a-SiO₂ with an OH site density of 4.1 sites/nm², bis(ethylbenzene)molybdenum adsorbed on a full inhibitor layer of acetic acid (bound by AcOH + OH* → C2H3O2* + H2O; 3.4 per nm²), less one molecule per cell,, 1.45 nm² surface unit cell / transition-state theory on HSE06-D3(BJ)//r²SCAN+rVV10 (remark: not checked against measurements; a structure isn't fully relaxed; one patch of a glass that a learned potential made; the slab has a lower form; with estimated vibrations) / log10 of the rate constant of molecular desorption in s⁻¹ (150 °C): 11.2 / log10 of the rate constant of molecular desorption in s⁻¹ (250 °C): 12.6
bare W(110) surface, tetrakis(ethylmethylamido)hafnium adsorbed on a full inhibitor layer of 3-hexyne (bound by hexyne → C6H9* + ½ H2; 3.4 per nm²), 1.48 nm² surface unit cell / transition-state theory on r²SCAN+rVV10 (remark: not checked against measurements; with estimated vibrations) / log10 of the rate constant of molecular desorption in s⁻¹ (150 °C): 11.7